First-principles data

* 3C-SiC (F-43m), Cr on Si's site, 3C polytype, charge 0, spin 1, about Td symmetry, nucleus: Cr with 4 C at 1.95 Å, part of the defect and with the most spin: DD-PBE0 on HSE06 geometries (remark: transition-metal guests' couplings missed their lab check; the orbital term is left out, and may be large) Fermi contact hyperfine coupling of ⁵³Cr 16.4 MHz, anisotropic hyperfine constant b of ⁵³Cr (A∥ = a + 2b) 0.00 MHz